1. CuCoMnF6 in P1: r2SCAN+U V/N 12 A^3/atom